Simulation summary

Calculations on the band of the antisymmetric Al-C stretch of CH2 bonded to Al and C (mixed with the bend of OH bonded to Al and Hf; one mode per cell) at the reacting site after the step O-H* + AlEt3 → O-AlEt2* + C2H6 on hydroxylated monoclinic HfO2(-111), with 2.3 terminal OH and 2.3 bridging OH per nm² (1.3 nm² cell) with r2SCAN+rVV10 (remark: not checked against measurements; the product may have lower forms) yield an infrared intensity I_⊥ (per cell, field perpendicular to the surface plane) of 0.3 km/mol.
Calculations on the band of the O-H stretch of hydrogen-bonded OH bonded to two Al (one mode per cell) at the reacting site before the step Ru(chd)(CO)3 → Ru(chd)(CO)2* + CO (chd = 1,3-cyclohexadiene) on hydroxyl-covered (0001) face of alpha-Al2O3 with 15.3 bridged OH groups/nm² (1.4 nm² surface cell) with r2SCAN+rVV10 (remark: not checked against measurements) yield an infrared intensity I_⊥ (per cell, field perpendicular to the surface plane) of 0.3 km/mol.
Calculations on the band of the C-C stretch of CH3 bonded to C (mixed with the rock of CH3 bonded to C; skeletal bend at C bonded to three C and N; the highest in wavenumber of 3 such; 4 modes per cell) at the reacting site after the step O-H* + Mo(NtBu)2(NMe2)2 → O-Mo(NtBu)2(NMe2)* + HNMe2 on alpha-cristobalite SiO2 (101) surface carrying 4.9 × 10¹⁴ single silanols/cm² (1.6 nm² surface cell) with rev-vdW-DF2 (remark: not checked against measurements; the product may have lower forms) yield an infrared intensity I_⊥ (per cell, field perpendicular to the surface plane) of 14 km/mol.
With r2SCAN+rVV10, we obtain for the band of the antisymmetric deformation of CH3 bonded to Al (4 modes per cell) at the reacting site after the step Si-H* + AlMe3 → Si-AlMe2* + CH4 on (2×1)-reconstructed Si(100) surface with each dimer atom capped by a single H (1.2 nm² surface cell) (remark: not checked against measurements; the product may have lower forms) an infrared intensity I_⊥ (per cell, field perpendicular to the surface plane) of 4.1 km/mol.
Calculations on the band of the symmetric Ru-Ti stretch of Ti bonded to two Cl and four Ru (mixed with the symmetric Ti-Cl stretch of Cl bonded to Ru and Ti; one mode per cell) at the reacting site after the step TiCl3* → TiCl2* + Cl* (earlier: TiCl4 dissociates at its bond to Cl) on adsorbate-free Ru(0001) (1.0 nm² surface cell) with rev-vdW-DF2 (remark: not checked against measurements; the product may have lower forms) yield an infrared intensity I_⊥ (per cell, field perpendicular to the surface plane) of 9.5 km/mol.
With r2SCAN+rVV10, we obtain for the band of the C-H stretch of CH3 bonded to C (the higher in wavenumber of 2 such; one mode per cell) at the reacting site after the step ZnEt2 → ZnEt* + Et* on bare Mo(110) (1.1 nm² cell) (remark: not checked against measurements; the product may have lower forms) an infrared intensity I_⊥ (per cell, field perpendicular to the surface plane) of 3.9 km/mol.
Calculations on the band of the symmetric N-C stretch of CH3 bonded to N (one mode per cell) at the reacting site after the step SiMe3* → SiMe2* + Me* (earlier: SiMe3(NMe2) dissociates at its bond to NMe2) on adsorbate-free Ir(111) (1.0 nm² surface cell) with r2SCAN+rVV10 (remark: not checked against measurements; the product may have lower forms) yield an infrared intensity I_⊥ (per cell, field perpendicular to the surface plane) of 4.0 km/mol.
With r2SCAN+rVV10, we obtain for the band of the O-H stretch of weakly hydrogen-bonded OH bonded to Ge (2 modes per cell) at the reacting site after the step O-H* + SiMe3(NMe2) → O-SiMe3* + HNMe2 on fully passivated Ge(100)-2×1 with one OH on each dimer atom along one side of the row and one H on each along the other (1.3 nm² surface cell) (remark: not checked against measurements; the product may have lower forms) an infrared intensity I_⊥ (per cell, field perpendicular to the surface plane) of 20 km/mol.
Calculations on the band of the Mo-O stretch of O bonded to Mo and Pt (one mode per cell) at the reacting site after the step MoO2Cl2 → MoO2Cl* + Cl* on bare Pt(111) (1.1 nm² cell) with DFT-PBEsol (remark: not checked against measurements; the product may have lower forms) yield an infrared intensity I_⊥ (per cell, field perpendicular to the surface plane) of 0.7 km/mol.
With DFT-PBEsol, we obtain for the band of the rock of CH3 bonded to Si (mixed with the antisymmetric Si-C stretch of CH3 bonded to Si; the lower in wavenumber of 2 such; 2 modes per cell) at the reacting site after the step O-H* + SiMe3(NMe2) → O-SiMe3* + HNMe2 on AlN(10-10) with all Al on-top sites singly occupied by OH and all N on-top sites by H (0.9 nm² surface cell) (remark: not checked against measurements; the product may have lower forms) an infrared intensity I_⊥ (per cell, field perpendicular to the surface plane) of 4.7 km/mol.
Calculations on the band of the bend of CH bonded to two C and Ru (the 4th highest in wavenumber of 4 such; 5 modes per cell) at the reacting site after the step N-H* + RuCp2 → N-Ru(C5H5)* + CpH on β-Si3N4(0001) with 6.0 NH2 and 6.0 NH per nm² (1.5 nm² cell) with r2SCAN+rVV10 (remark: not checked against measurements; the product may have lower forms) yield an infrared intensity I_⊥ (per cell, field perpendicular to the surface plane) of 36 km/mol.
With DFT-PBEsol, we obtain for the band of the bend of OH bonded to Ga and In (the highest in wavenumber of 3 such; one mode per cell) at the reacting site before the step O-H* + O-SiH2(NEt2)* → (O)2SiH2* + HNEt2 (earlier: SiH2(NEt2)2 binds at O-H and loses NEt2 as HNEt2) on amorphous InGaZnO4 slab bearing 6.9 OH per square nanometer of surface (1.2 nm² surface cell) (remark: not checked against measurements; one small patch, and a learned potential made the glass; rough, from few k-points) a sum of the two in-plane components of the infrared intensity per cell of 36 km/mol.
Calculations on the band of the S-H stretch of weakly hydrogen-bonded SH2 bonded to Zn (the higher in wavenumber of 2 such; one mode per cell) at the reacting site before the step S-H* + MoO2Cl2 → S-MoO2Cl* + HCl on ZB ZnS(110) at a coverage of 1 H2S per top-layer Zn (2/3 as H2S*, 1/3 as SH* + H*) (1.2 nm² surface cell) with rev-vdW-DF2 (remark: not checked against measurements) yield an infrared intensity I_⊥ (per cell, field perpendicular to the surface plane) of 22 km/mol.
Calculations on the band of the antisymmetric deformation of CH3 bonded to Al and Rh (one mode per cell) at the reacting site after the step AlMe3 → AlMe2* + Me* on adsorbate-free Rh(111) (1.0 nm² surface cell) with rev-vdW-DF2 (remark: not checked against measurements; the product may have lower forms) yield an infrared intensity I_⊥ (per cell, field perpendicular to the surface plane) of 0.0 km/mol.
Calculations on the band of the antisymmetric Ga-N stretch of NH bonded to three Ga (2 modes per cell) at the reacting site after the step H2O(g) → OH* + H* (at two bonded surface atoms (bare Ga and bare N)) on clean GaN(10-10) (1.3 nm² cell) with DFT-PBEsol (remark: not checked against measurements; the product may have lower forms; less sure, as it couples to atoms that were held; rough, from few k-points) yield a sum of the two in-plane components of the infrared intensity per cell of 580 km/mol.
Calculations on the band of the umbrella of CH3 bonded to Si (3 modes per cell) at the reacting site after the step SiMe3(NMe2) → SiMe3* + NMe2* on adsorbate-free Al(111) (1.1 nm² surface cell) with r2SCAN+rVV10 (remark: not checked against measurements; the product may have lower forms) yield an infrared intensity I_⊥ (per cell, field perpendicular to the surface plane) of 1.1 km/mol.